Calculated properties

| compound | symmetry | system | functional | remark | result |
|---|---|---|---|---|---|
| WMoS2Se2 | P-6m2 | neutral Mo vacancy, 24-atom cell | HSE06 | doubtful: the moment doesn't fit the electron count, so bands are partly filled on this k-mesh | calculated gap between filled and empty levels 0.000 eV; net spin moment of the cell 1.5 μB; largest spin moment on one atom 0.181 μB |
| VGe2 | P6222 | (0001) surface, 4.4 Å film | PET-OMat-S (machine-learned potential) | - | surface energy 1.26 J/m² |